Computed values

Calculations on the dissociation of adsorbed HCOOH into adsorbed HCOO and H on Ru(0001) with 1.9 preadsorbed Cp ligands per nm² (1.59 nm² of surface per periodic cell) with RPBE//rev-vdW-DF2 yield an activation barrier relative to the adsorbed reactant of 0.17 eV and a reverse reaction barrier with respect to separately adsorbed products of 1.29 eV. Calculations on HCOOH* → CHOH* + O* on Ir(111) with 1.9 hfac ligands per nm² preadsorbed (1.61 nm² cell, hfac: hexafluoroacetylacetonate) with RPBE//rev-vdW-DF2 (remark: the reactant is unbound in this method, so this means little) yield an activation barrier relative to the adsorbed reactant of 1.56 eV. Calculations on SiH3CH3(ads) → CH3(ads) + SiH3(ads) on CoSi2(111) (Si termination, Co precoverage 5.4 nm⁻²) (1.12 nm² of surface per periodic cell) with RPBE//rev-vdW-DF2 (remark: an adsorbed state may be short-lived; it may split as it lands; only an estimate, as no saddle converged) yield an activation barrier relative to the adsorbed reactant of 0.78 eV. Calculations on Al(CH3)ClI* → Al(CH3)I* + Cl* on Al/Cu-terminated η2-CuAl(001) (axes b < c < a) with r2SCAN+rVV10//rev-vdW-DF2 (remark: the same calculation in rev-vdW-DF2 missed its lab check) yield an activation barrier relative to the adsorbed reactant of 0.51 eV and a transition-state energy referenced to the vapor-phase reactant of -1.80 eV. Calculations on the SiCl4* → SiCl3* + Cl* step on Ni/Si-terminated NiSi(111) carrying 1.3 preadsorbed N,N'-diisopropylacetamidinate (iPr-amd) ligands per nm² (1.54 nm² cell, iPr-amd: N,N'-diisopropylacetamidinate) with r2SCAN+rVV10//rev-vdW-DF2 (remark: the same calculation in rev-vdW-DF2 missed its lab check on clean surfaces' barriers; DFT didn't follow the whole path) yield an activation barrier relative to the adsorbed reactant of 0.50 eV and a transition-state energy referenced to the vapor-phase reactant of 0.03 eV. With r2SCAN+rVV10//rev-vdW-DF2, we obtain for CC(O)CHCO* → OCCHCO* + C* on Rh(100) (remark: the same calculation in rev-vdW-DF2 missed its lab check) an activation barrier relative to the adsorbed reactant of 0.82 eV. Calculations on the reaction Ru(acac)3* → Ru(acac)2* + acac* on Al-terminated RuAl(100) precovered with 2.5 CH3 per nm² (1.61 nm² cell, acac: acetylacetonate) with optB88-vdW//rev-vdW-DF2 (remark: the same calculation in rev-vdW-DF2 missed its lab check on clean surfaces' barriers; DFT didn't follow the whole path) yield an activation barrier relative to the adsorbed reactant of 0.16 eV. Calculations on the dissociation of adsorbed MoOI2 into adsorbed MoOI and I on Mo/Si-terminated tetragonal MoSi2(110) with rev-vdW-DF2 (remark: this method missed its lab check; the saddle has no imaginary mode on a rigid slab) yield an activation barrier relative to the adsorbed reactant of 0.44 eV. Calculations on the reaction Hf(CH3O)(MeCp)2(CH3)(NH3)* → Hf(CH3O)(MeCp)2(NH3)* + CH3* on Hf/N-terminated HfN(100) with r2SCAN+rVV10//rev-vdW-DF2 (remark: the same calculation in rev-vdW-DF2 missed its lab check) yield an activation barrier relative to the adsorbed reactant of 1.36 eV. Calculations on the reaction Mo(CH2CHCH2)Cp(CO)2* → Mo(CH2CHCH2)(CO)2* + (Cp)* on Mo(110) precovered with 9.1 NH per nm² (1.75 nm² of surface per periodic cell) with optB88-vdW//rev-vdW-DF2 (remark: the same calculation in rev-vdW-DF2 missed its lab check on clean surfaces' barriers; the layer has a lower arrangement that the search missed; the layer rearranges into a higher form than its reference, and a lower one may exist; a lower path may have been missed; DFT didn't follow the whole path) yield an activation barrier relative to the adsorbed reactant of 2.82 eV and a transition-state energy referenced to the vapor-phase reactant of 0.13 eV. With r2SCAN+rVV10//rev-vdW-DF2, we obtain for the reaction CH3C(CH2)OH* → CH3C(CH2)O* + H* on Pt(111) (remark: the same calculation in rev-vdW-DF2 missed its lab check) an activation barrier relative to the adsorbed reactant of 0.63 eV and a transition-state energy referenced to the vapor-phase reactant of -1.19 eV. Calculations on the reaction Al(CH3CH(CH2)CH3)(dmap)* → Al(dmap)* + CH3CH(CH2)CH3* on Al-terminated Ni2Al3(10-11) (dmap: 1-dimethylamino-2-propoxide) with r2SCAN+rVV10//rev-vdW-DF2 (remark: the same calculation in rev-vdW-DF2 missed its lab check) yield an activation barrier relative to the adsorbed reactant of 1.01 eV. Calculations on ZrCl3* → ZrCl2* + Cl* on the Al-terminated D0₂₃ ZrAl3(110) surface with RPBE//rev-vdW-DF2 yield an activation barrier relative to the adsorbed reactant of 0.36 eV. Calculations on the reaction CoCp(CO)2* → Co(cyclo[CCHCHCHCH])(CO)2* + H* on Co/Si-terminated CoSi(100) precovered with 14.1 Si per nm² (1.56 nm² of surface per periodic cell) with rev-vdW-DF2 (remark: this method missed its lab check on clean surfaces' barriers; the surface itself rearranges; the barrier may be too high, as the path starts above the reactants' lowest state) yield an activation barrier relative to the adsorbed reactant of 1.39 eV. Calculations on *Si3H8 → *SiH3SiH2SiH2 + *H on the Si/Ti-terminated Ti5Si3(0001) facet with rev-vdW-DF2 (remark: this method missed its lab check; the program warned about an electronic state; it probably has a faster way to split) yield an activation barrier relative to the adsorbed reactant of 0.27 eV and a transition-state energy referenced to the vapor-phase reactant of -2.37 eV. With rev-vdW-DF2, we obtain for AlI3* → AlI2* + I* on Cl-precovered Al/Sc-terminated Al3Sc(111) (8.6 Cl/nm²) (1.16 nm² of surface per periodic cell) (remark: this method missed its lab check on clean surfaces' barriers; the saddle has no imaginary mode on a rigid slab) an activation barrier relative to the adsorbed reactant of 0.92 eV. Calculations on the reaction Ni(CH3CH(CH3)NC(CH3)NC(CH3)CH3)(iPr-amd)* → Ni(iPr-amd)* + CH3CH(CH3)NC(CH3)NC(CH3)CH3* on Al-terminated NiAl(100) (iPr-amd: N,N'-diisopropylacetamidinate) with RPBE//rev-vdW-DF2 (remark: only an estimate, as no saddle converged) yield an activation barrier relative to the adsorbed reactant of 0.54 eV. With rev-vdW-DF2, we obtain for the dissociation step Mo(NH)I(ad) → MoI(ad) + NH(ad) on β-Mo2N(001) with mixed Mo/N termination (remark: this method missed its lab check; the program warned about an electronic state; a lower path, on which other bonds change too, may exist) an activation barrier relative to the adsorbed reactant of 1.25 eV. Calculations on the breakdown of surface-bound AlH(CH3)2 to adsorbed AlH(CH3) and CH3 fragments on Al-terminated θ-CuAl2(001) precovered with 6.8 × 10¹⁴ I atoms/cm² (1.46 nm² of surface per periodic cell) with optB88-vdW//rev-vdW-DF2 (remark: the same calculation in rev-vdW-DF2 missed its lab check on clean surfaces' barriers; the surface itself rearranges; an adsorbed state may be short-lived) yield an activation barrier relative to the adsorbed reactant of 1.00 eV. With rev-vdW-DF2, we obtain for the reaction cyclo[CH2CHCHCHCHCH]* → C6H6* + H* on Si/Ti-terminated C54-TiSi2(131) (axes a < b < c) (remark: this method missed its lab check) an activation barrier relative to the adsorbed reactant of 0.70 eV. Calculations on the reaction HCl* → Cl* + H* on Ru/Si-terminated CsCl-type RuSi(110) precovered with 6.2 P per nm² (0.97 nm² of surface per periodic cell) with optB88-vdW//rev-vdW-DF2 (remark: the same calculation in rev-vdW-DF2 missed its lab check on clean surfaces' barriers) yield an activation barrier relative to the adsorbed reactant of 0.25 eV and a transition-state energy referenced to the vapor-phase reactant of -0.06 eV.